Computed values

With rev-vdW-DF2, we obtain for the elementary step AlFI$_2$* + * → AlI$_2$* + F* on Al$_3$Ti(110) with Al termination a r(Al···F) of the scissile bond in the transition structure of 3.13 Å, an abs(ν$_{imag}$) at the TS, rigid slab of 114 1/cm, a transition-state net Bader charge of the adsorbate of -1.60 e and a zero-point vibrational energy correction to the forward reaction barrier of -0.02 eV.